DFT results

With LDA, we obtain for CdY2S4 thiospinel (under biaxial strain of +1% in the (001) plane) an atomic volume of 24.0 Å3/atom.
With PBEsol, we obtain for Cu2ClI [P3m1, no. 156] an atomic volume of 22.5 Å3/atom.
Calculations on HfSSe [P3m1, no. 156] with PBE+D3(BJ) yield an atomic volume of 22.9 Å3/atom.
Calculations on Ti2CN [P4/mmm] (-1.6% uniaxial strain along [100]) with GFN1-xTB (tight binding) yield an atomic volume of 9.5 Å3/atom.
With r2SCAN, we obtain for Al2GaInSc8N12 [P-1, no. 2] (under biaxial strain of -3% in the (001) plane) an atomic volume of 10.3 Å3/atom.
With PET-OMat-S+D3(BJ) (machine-learned potential), we obtain for In2RbCsBrCl5 [Imm2, no. 44] an atomic volume of 33.9 Å3/atom.
With PET-OMat-S (machine-learned potential), we obtain for NbTaLi2S6 [R3, no. 146] an atomic volume of 19.7 Å3/atom.
With PBE, we obtain for LuCs3I3Br3 [R3m, no. 160] (pressurized to 1 GPa) an atomic volume of 48.7 Å3/atom.